Se<sub>2</sub>Te (#164)
functional: rev-vdW-DF2
volumetric mass density: 5.85 g cm⁻³
density of states at the Fermi level: 0.009 per eV per atom

GdBi18Sb5Se36 (Pm)
functional: r2SCAN+rVV10
volumetric mass density: 7.05 g cm⁻³
signed distance to the hull of all other phases (positive above): 25 meV atom⁻¹
cohesive energy per atom: 3.14 eV/atom

Co<sub>27</sub>Mn<sub>26</sub>Th (#221)
functional: DFT (r2SCAN)
volumetric mass density: 8.45 g cm⁻³
signed distance to the hull of all other phases (positive above): 75 meV atom⁻¹
cohesive energy per atom: 4.14 eV/atom
density of states at the Fermi level: 0.70 per eV per atom

Zr5Ta3N11 (Cm)
functional: DFT (r2SCAN)
volumetric mass density: 7.08 g cm⁻³
signed distance to the hull of all other phases (positive above): 30 meV atom⁻¹
cohesive energy per atom: 7.09 eV/atom
density of states at the Fermi level: 0.18 per eV per atom

BeZn<sub>15</sub> (#187)
functional: r2SCAN+rVV10
volumetric mass density: 7.53 g cm⁻³
signed distance to the hull of all other phases (positive above): 34 meV atom⁻¹
cohesive energy per atom: 1.79 eV/atom
density of states at the Fermi level: 0.17 per eV per atom

NiTe<sub>2</sub>Zr (#156)
functional: DFT (r2SCAN)
volumetric mass density: 6.24 g cm⁻³
cohesive energy per atom: 4.60 eV/atom

CrP2 (C2/m)
functional: DFT (r2SCAN)
volumetric mass density: 5.03 g cm⁻³
signed distance to the hull of all other phases (positive above): 82 meV atom⁻¹
cohesive energy per atom: 3.77 eV/atom
density of states at the Fermi level: 0.20 per eV per atom

Ag<sub>4</sub>CdO<sub>5</sub> (#87)
functional: DFT (r2SCAN)
volumetric mass density: 8.32 g cm⁻³
signed distance to the hull of all other phases (positive above): 102 meV atom⁻¹
cohesive energy per atom: 2.95 eV/atom
density of states at the Fermi level: 0.53 per eV per atom

Ca2Pt (Fd-3m)
functional: r2SCAN+rVV10
volumetric mass density: 4.83 g cm⁻³
cohesive energy per atom: 4.13 eV/atom
density of states at the Fermi level: 0.523 per eV per atom

K<sub>3</sub>Mo<sub>4</sub>O<sub>12</sub> (#148)
functional: r2SCAN+U
volumetric mass density: 3.70 g cm⁻³
signed distance to the hull of all other phases (positive above): 18 meV atom⁻¹

In<sub>2</sub>S<sub>6</sub>Ta<sub>3</sub> (#189)
functional: r2SCAN+rVV10
volumetric mass density: 6.98 g cm⁻³
signed distance to the hull of all other phases (positive above): 12 meV atom⁻¹
cohesive energy per atom: 5.47 eV/atom
density of states at the Fermi level: 0.24 per eV per atom

Lu2Sc2Si2C (I4/mmm)
functional: DFT (r2SCAN)
volumetric mass density: 6.11 g cm⁻³
cohesive energy per atom: 5.63 eV/atom
density of states at the Fermi level: 0.062 per eV per atom

Co<sub>3</sub>SiTi<sub>2</sub> (#194)
functional: DFT (PBEsol)
volumetric mass density: 6.98 g cm⁻³
signed distance to the hull of all other phases (positive above): -46 meV atom⁻¹
density of states at the Fermi level: 0.96 per eV per atom

InNi<sub>4</sub>Tb (#216)
functional: DFT (r2SCAN)
volumetric mass density: 9.91 g cm⁻³
signed distance to the hull of all other phases (positive above): -19 meV atom⁻¹
density of states at the Fermi level: 0.69 per eV per atom

Ba<sub>2</sub>IrO<sub>6</sub>Ta (#225)
functional: DFT (PBEsol)
volumetric mass density: 9.44 g cm⁻³
signed distance to the hull of all other phases (positive above): 18 meV atom⁻¹

CuF<sub>6</sub>GaRb<sub>2</sub> (#225), treated as non-magnetic
functional: r2SCAN+U
volumetric mass density: 4.83 g cm⁻³

NbO<sub>4</sub>Ti (#7)
functional: SCAN
volumetric mass density: 5.51 g cm⁻³
density of states at the Fermi level: 0.28 per eV per atom

Ba2Pb2As2O (R-3m)
functional: vdW-DF3-opt2
volumetric mass density: 7.08 g cm⁻³
signed distance to the hull of all other phases (positive above): 49 meV atom⁻¹

Ca<sub>2</sub>Fe<sub>2</sub>N<sub>3</sub> (#12)
functional: DFT (r2SCAN)
volumetric mass density: 4.20 g cm⁻³
signed distance to the hull of all other phases (positive above): 6 meV atom⁻¹
cohesive energy per atom: 4.71 eV/atom

AsGaIr<sub>2</sub>Ta<sub>2</sub> (#122)
functional: DFT (r2SCAN)
volumetric mass density: 13.76 g cm⁻³
signed distance to the hull of all other phases (positive above): -33 meV atom⁻¹
cohesive energy per atom: 6.66 eV/atom

trihafnium tetranitride (#166)
functional: DFT (r2SCAN)
volumetric mass density: 10.39 g cm⁻³
cohesive energy per atom: 7.27 eV/atom
lab value: Hf3N4 (cubic (c-Hf3N4), I-43d): density 13.06 g/cm³

Cu3Mg(OH)6Cl2 (P-3m1)
functional: r2SCAN+U+rVV10
volumetric mass density: 3.39 g cm⁻³
signed distance to the hull of all other phases (positive above): -21 meV atom⁻¹

Mg3TeO6 (R-3)
functional: DFT (r2SCAN)
volumetric mass density: 4.47 g cm⁻³
signed distance to the hull of all other phases (positive above): -49 meV atom⁻¹
cohesive energy per atom: 4.78 eV/atom
lab value: density 4.47 g/cm³ (rhombohedral Mg3TeO6 type, X-ray density)

Ga2Al5Te10 (R3)
functional: r2SCAN+rVV10
volumetric mass density: 4.74 g cm⁻³
signed distance to the hull of all other phases (positive above): 7 meV atom⁻¹
cohesive energy per atom: 3.40 eV/atom

Sc3HfZrCN4 (P63mc)
functional: DFT (r2SCAN)
volumetric mass density: 6.60 g cm⁻³
signed distance to the hull of all other phases (positive above): 130 meV atom⁻¹
cohesive energy per atom: 6.92 eV/atom
density of states at the Fermi level: 0.16 per eV per atom

ordered Ba<sub>0.5</sub>Sr<sub>0.5</sub>RuRhAs<sub>2</sub> (#115)
functional: DFT (r2SCAN)
volumetric mass density: 7.45 g cm⁻³
signed distance to the hull of all other phases (positive above): 0 meV atom⁻¹
cohesive energy per atom: 4.76 eV/atom
density of states at the Fermi level: 0.38 per eV per atom

AgBe4SbO7 (P6_3mc)
functional: DFT (r2SCAN)
volumetric mass density: 5.47 g cm⁻³
signed distance to the hull of all other phases (positive above): -13 meV atom⁻¹
cohesive energy per atom: 5.40 eV/atom

Nb2Fe3Al (P63/mmc)
functional: DFT (r2SCAN)
volumetric mass density: 7.58 g cm⁻³
signed distance to the hull of all other phases (positive above): -28 meV atom⁻¹
cohesive energy per atom: 5.28 eV/atom
density of states at the Fermi level: 0.86 per eV per atom

AlAsBeS<sub>4</sub>Zn<sub>3</sub> (#5)
functional: DFT (r2SCAN)
volumetric mass density: 3.79 g cm⁻³
signed distance to the hull of all other phases (positive above): 34 meV atom⁻¹
cohesive energy per atom: 3.57 eV/atom

Hf<sub>3</sub>N<sub>2</sub>Pb (#194)
functional: DFT (r2SCAN)
volumetric mass density: 13.97 g cm⁻³
cohesive energy per atom: 6.50 eV/atom
density of states at the Fermi level: 0.257 per eV per atom

inverse perovskite GeOSr<sub>3</sub> (#62)
functional: r2SCAN+rVV10
volumetric mass density: 4.59 g cm⁻³
signed distance to the hull of all other phases (positive above): -22 meV atom⁻¹
cohesive energy per atom: 4.18 eV/atom

MnSb2SiO6 (P-1)
functional: r2SCAN+U
volumetric mass density: 4.30 g cm⁻³
signed distance to the hull of all other phases (positive above): 46 meV atom⁻¹